Calculated properties

## CCHC on CO-precovered Rh(111) (4.0 CO/nm²), 1.01 nm² surface supercell
rev-vdW-DF2 results
nearest surface Rh distance from adsorbate C: 1.93 Å
carbon–carbon bond length in the adsorbate: 1.45 Å
intra-adsorbate C–H bond length: 1.10 Å